{"compound": "InGeS3", "space_group": "#12", "system": "at 1 GPa", "method": "GW (G₀W₀@HSE06)", "calculated smallest valence-to-conduction band gap at the same k-point [eV]": 2.401}